When Cr(CO)6 on fluorinated α-Al2O3(0001) with 15.3 bridging F/nm² (coverage 0.73 per nm², intact) is calculated with RPBE-D3//r2SCAN+rVV10 (remark: not checked against measurements), the E_ads (negative for stable adsorption) is -0.37 eV. We ran PBEsol on rescaled r2SCAN geometries on C_i diffusion in titanium aluminide (space group P4/mmm) (remark: not checked against measurements; run without spin, though r2SCAN would give the crystal moments; reaching this path from the most stable site may cost more) and found that its activation energy for migration in the (001) plane neglecting zero-point energy is 2.49 eV and its diffusion barrier in the (001) plane with r2SCAN zero-point correction is 2.45 eV. We ran rev-vdW-DF2 on the band of the C-H stretch of CH3 bonded to Al and Si (one mode per cell) at the reacting site after the step SiMe3(NMe2) → SiMe3* + NMe2* on bare AlN(10-10) (0.9 nm² cell) (remark: the product may have lower forms) and found that its ⟨d⟩ of the stretching bonds is 1.106 angstrom. When interstitial Si in zinc-blende SiGe (space group F-43m) (an ordered alloy, charge +2, Td symmetry) is calculated with r2SCAN meta-GGA (remark: further local modes may be missing), the interatomic distance d_Si–Si from the defect Si, averaged over 4 adjacent Si atoms (single-k-point calculation, 64-site supercell) is 2.477 angstrom and the net spin magnetic moment is 0 Bohr magnetons. We ran r2SCAN meta-GGA on an H atom (neighbours In at 1.82 Å (which has 5 O), In at 2.00 Å (5 O); nearest O at 2.74 and 2.76 Å) at an O vacancy holding two H (charge 0; as two H on metals; the missing O was bonded to 3 In; nearest metals In at 2.1 Å, In at 2.1 Å, In at 2.1 Å, Ga at 3.2 Å and Zn at 3.7 Å) in a-In–Ga–Zn–O with cation ratio In:Ga:Zn = 1:2:1 (remark: such values missed their lab check, which had only other elements; a learned potential made the glass) and found that its ²H C_Q is 0.040 MHz and its EFG asymmetry parameter η is 0.75. We ran transition-state theory on rev-vdW-DF2//r2SCAN+rVV10 on bis(ethylcyclopentadienyl)ruthenium adsorbed on a full inhibitor layer of CF3COOH (bound by CF3COOH → C2O2F3* + ½ H2; 6.1 per nm²) on Cu (111), bare (1.48 nm² cell, gas at 10 Pa) (remark: not checked against measurements; the adsorbed precursor is ionized, so this holds only at about one per cell; with estimated vibrations) and found that its log10 of the equilibrium fractional coverage by the intact molecule at 250 °C, ignoring reactions is -6.8. When YAu2 (space group I4/mmm) is calculated with PBEsol + Boltzmann transport with electron-phonon scattering (remark: the same calculation in r2SCAN missed its lab check), the electron-phonon resistivity at 295 K along [100] is 10.9 μΩ·cm, the electrical resistivity due to phonon scattering at 295 K, current along c is 8.86 μΩ·cm, the phonon-limited resistivity 3/Tr(σ) at 295 K is 10.1 μΩ·cm and the carrier mean free path of the electrons at 295 K, as the ρλ product over the electron-phonon resistivity is 15.3 nm. We ran r2SCAN+rVV10 on the reaction Si-H* + MoCl5 → Si-Cl* + MoHCl4 on α-cristobalite SiO2(101) with 4.9 Si-H per nm² (1.63 nm² cell) (remark: not checked against measurements) and found that its E(adsorbed products) − E(separated reactants) is -0.69 eV, its net reaction energy with reactants and products at infinite separation is -0.30 eV and its E_des of the gaseous product is 0.39 eV. We ran ωB97X-D3(BJ) on the reactant complex of the gas-phase ligand exchange WCl6 + AlH3 → WHCl5 + AlH2Cl (singlet) and found that its entropy difference ΔS vs. free reactants (298 K, 1 bar) is -111.5 J/(mol K) and its Hirshfeld fragment charge (first reactant) is 0.29 e. When Y dopant on the Zr site at the 180° (010) domain wall in orthorhombic Pca2_1 ZrO2 (with the tetragonal pattern reversed and the polar layers in register, which is locally Pbca, charge -1, defect at (0, 0, 0) of the non-polar parent's cell, one defect per 54 Å² of wall) is calculated with r2SCAN+rVV10 (remark: not checked against measurements; uncorrected for its images' field, which can attract the wall), the E_b to the domain wall (positive if attractive) is 0.042 eV and the magnitude of ΔE between the domains on either side of the wall is 0.000 eV. We ran DFT (PBEsol) on the perovskite modification of BaTiO3 ((001) film at -3% biaxial strain, space group P4mm, pseudocubic axes a ≤ b, single domain at 0 K and fixed strain) (remark: the same calculation in r2SCAN+rVV10 missed its lab check; the cell is polar, so this may be a frozen ferroelectric's response; r2SCAN+rVV10 missed a lab check of how strain shifts anatase's soft mode) and found that its induced polarization along the film normal at E = 1 MV/cm (softer bias polarity) is 1.74 μC/cm2 and its energy-storage density W at 1 MV/cm normal to the film in the softer sense is 0.88 J/cm³. When adsorbed COOH on Rh(211) is calculated with rev-vdW-DF2, the d_min(O–Rh), adsorbate O to surface Rh is 2.11 angstrom, the d_min(C–Rh), adsorbate C to surface Rh is 1.97 angstrom, the maximum O-C bond length within the adsorbate is 1.34 angstrom and the adsorbate O–H bond length is 0.98 angstrom. When an N atom (bonded to 2 C and Si; one of 2 alike) of intact adsorbed SiMe2(NMe2)2 on Ru(0001), with a quarter layer of O in hcp hollows (2×2) (coverage 0.99 per nm²) is calculated with r2SCAN on r2SCAN+rVV10 geometries, the Bader charge on N in the ground state is -1.54 e, the N Bader charge (core-hole state, incl. hole charge) is -1.34 e and the extra electrons in the adsorbate's Bader volumes with the core hole relative to the ground state (overestimate of charge transfer) is 0.43. When a free-standing 0.75 nm diameter [111] nanowire of Al (space group Fm-3m) (19 atoms per repeat) is calculated with PBEsol on rescaled r2SCAN geometries (remark: this method missed its lab check on elements' work functions), the Φ is 4.14 eV. When an isolated neutral Cl–Sc atom pair (lowest electronic state found, head-on collision, by centre-of-mass energy) is calculated with scalar-relativistic PBE0 (remark: not checked against measurements), the r_min at 1 eV is 1.658 angstrom, the r_min at 3 eV is 1.596 angstrom, the r_min at 10 eV is 1.449 angstrom, the r_min at 30 eV is 1.235 angstrom, the r_min at 100 eV is 0.945 angstrom and the r_min at 300 eV is 0.710 angstrom. We ran ωB97M-V//PBE0-D3(BJ) on the gas-phase reaction ZnH(NEtMe) → ZnH + NEtMe (remark: not checked against measurements; unsure, as CCSD(T) disagrees) and found that its reaction enthalpy for bond cleavage at 298 K is 294.0 kJ mol⁻¹, its ΔG (298 K, 1 bar) is 246 kJ mol⁻¹, its ΔG (500 K, 1 bar) is 213 kJ mol⁻¹ and its ΔG (700 K, 1 bar) is 181 kJ mol⁻¹. We ran scalar-relativistic Hartree-Fock on an isolated pair of neutral Li and Br atoms (lowest electronic state found, relative to the separate atoms) (remark: not checked against measurements) and found that its interaction energy at a separation of 0.35 Å is 640.6 eV, its interaction energy at a separation of 0.4 Å is 473.9 eV, its interaction energy at a separation of 0.45 Å is 354.3 eV, its interaction energy at a separation of 0.5 Å is 265.6 eV, its interaction energy at a separation of 0.6 Å is 153.1 eV and its interaction energy at a separation of 0.7 Å is 93.17 eV. When Ru on Hf's site in HfO2 (space group P42/nmc) is calculated with HSE06 hybrid DFT (remark: this charge state isn't settled), the nearest-neighbor Ru-O distance (charge state +1) is 1.90 angstrom, the Ru off-site displacement, q = +1 is 0.45 angstrom, the nearest-neighbor Ru-O distance (charge state 0) is 1.91 angstrom, the Ru off-site displacement, q = 0 is 0.34 angstrom, the nearest-neighbor Ru-O distance (charge state -1) is 2.03 angstrom and the Ru off-site displacement, q = -1 is 0.32 angstrom. We ran HSE06 hybrid DFT on O_i in a-In-Ga-O (In:Ga = 3:1) (at a site where it rests at charge 0 as a peroxide ion, with O bonded to In at 2.09 Å, In at 2.23 Å, and O bonded to In at 2.20 Å, In at 2.22 Å) (remark: a learned potential made the glass; not checked against measurements, and a related check on crystals missed; the RPA puts such levels lower in energy; one site in one model) and found that its transition level ε(0/2-) measured down from the CBM is 0.49 eV. We ran HSE06//r2SCAN+rVV10 on the hydroxylated monoclinic ZrO2(-111) surface bearing 4.5 bridging OH/nm², after 0.8 OH/nm² were substituted by Cl (1.33 nm² cell) and found that its ΔV_vac relative to the unmodified surface, referenced to the bulk-like potential in the slab interior is 0.31 eV. When rearranged OH-terminated amorphous InGaZnO4 with 3.4 OH/nm² replaced by Cl (1.16 nm² cell) is calculated with r2SCAN+rVV10 (remark: a rebuilt layer, which a real surface needn't reach; from a provisional projection; one patch of a glass that a learned potential made), the average In-O back-bond ICOHP before surface modification (bonds that stay intact, surface In that receives 1 added Cl) is -3.31 eV and the mean ICOHP of the intact In–O back bonds after modification, for surface In bonded to 1 added Cl is -3.67 eV. We ran RPBE on one adsorbed Si atom on an Ti(0001) substrate (remark: the same calculation in r2SCAN+rVV10 missed its lab check on barriers) and found that its activation energy for adatom hopping along the easiest direction is 0.107 eV. We ran RPBE//r2SCAN+rVV10 on the etch step *MoCl2 + *Cl → MoCl3(g) (the Mo is an adatom, and takes Cl from the terrace) on Mo(110) + 3.6 Cl nm⁻² (terrace) (1.12 nm² cell) (remark: not checked against measurements) and found that its ΔE_r to the lowest-energy adsorbed product found is 1.09 eV. We ran r2SCAN+rVV10//rev-vdW-DF2 on NH2NH* on F-precovered Ir(111), 13.6 F nm⁻² (1.03 nm² cell) (remark: the same calculation in rev-vdW-DF2 missed its lab check on clean surfaces) and found that its formation energy referenced to gas-phase NH3 and H2 is -1.12 eV and its adsorption energy relative to that on the clean surface (positive = destabilized) is -1.39 eV. When randomly placed B atoms on Si sites in NiSi (space group Pnma) (6.2 per 100 lattice sites, or 12% of the Si sites) is calculated with r2SCAN on PBEsol geometries (remark: a cell changed shape, which a film might not allow), the density of states at the Fermi level is 0.25 states/(eV atom). We ran transition-state theory on rev-vdW-DF2//r2SCAN+rVV10 on the reaction H2(g) + Br* → H* + HBr(g) (exchange with a surface group; the two bonds swap partners) at a surface Ge atom on Br-covered Ge(001)-2×1 (2.56 nm² cell) (remark: not checked against measurements) and found that its log₁₀ of the rate of crossing the barrier from the gas, per free site, in s⁻¹, at p = 1 Torr and T = 300 °C is -11.2, its log₁₀ of the rate of crossing the barrier from the gas, per free site, in s⁻¹, at p = 1 Torr and T = 400 °C is -9.0 and its log₁₀ of the rate of crossing the barrier from the gas, per free site, in s⁻¹, at p = 1 Torr and T = 500 °C is -7.3. When gaseous LaCl2(OMe) (name: dichloro(methoxo)lanthanum) is calculated with ωB97M-V//ωB97X-D3(BJ), the oxygen 2p content of the orbital vacated by vertical electron removal is 64 %, the chlorine 3p content of the orbital vacated by vertical electron removal is 14 %, the hydrogen 1s content of the orbital vacated by vertical electron removal is 12 %, the carbon 2p content of the orbital vacated by vertical electron removal is 5 % and the RMS radius of the vertically ionized orbital is 2.0 angstrom. We ran HSE06 hybrid DFT on a C dangling bond on a top-layer C_Si antisite back-bonded to three C atoms near the polar-face SiO2/4H-SiC interface (model 4) (0.9 Å into the 4H-SiC from interface 1, the Si face, (0001), of 4H-SiC against SiO2, total charge 0, reaction: C• + HF → C-F + H) (remark: one path at one site in one model; not checked against measurements) and found that its formation energy of the initial state from the neutral dangling bond and gas-phase HF is -0.03 eV, its transition-state energy, E_TS, with the bare neutral dangling bond and HF in the gas phase as the energy zero is 2.66 eV, its final-state energy on the reaction path, measured from the unreacted neutral dangling bond and isolated HF is 1.69 eV and its energy of the separated products relative to the separated reactants is 1.54 eV. When the gas-phase dissociative electron attachment e⁻ + AlMe(SiH3) → Al(SiH3) + CH3⁻ is calculated with r2SCAN-D4//ωB97X-D3(BJ) (remark: not checked against measurements), the thermochemical threshold E_th(0 K) is 2.35 eV. We ran PBE0-D3(BJ) on r2SCAN+rVV10 geometries on one HCl molecule in a-C:H (36 at.% H, C96H54) (remark: not checked against measurements; the glass is a bond-switching model; for the intact gas, which may also react with the glass; in some cells a lower path may be missing) and found that its gas permeation barrier, taken as the maximum insertion energy along the easiest path through the glass with respect to the free gas (median of 5 supercells) is 2.15 eV and its energy barrier for diffusion along the easiest path through the glass (highest point minus lowest-energy site, median of 5 supercells) is 2.34 eV. When interstitial Co in 4H-SiC (space group P63mc) (in its lowest form at each charge) is calculated with DD-r2SCAN (remark: not checked against measurements), the defect relaxation volume in charge state -1 at E_F = E_VBM is 7.8 Å3, the ΔV_rel (q = -1, E_F = E_C) is 7.3 Å3, the dE_f/dε_∥ ((001) biaxial strain, tension positive, charge state -1, E_F = E_VBM) is -170 meV/% and the strain derivative of the defect formation energy under uniaxial tension along [100], charge state -1, Fermi level at the VBM is -68 meV/%. We ran r2SCAN-D4//ωB97X-D3(BJ) on the Br-loss channel forming CHFBr⁻ in DEA to gaseous CHFBr2 (remark: not checked against measurements) and found that its thermochemical threshold E_th(0 K) is 1.47 eV.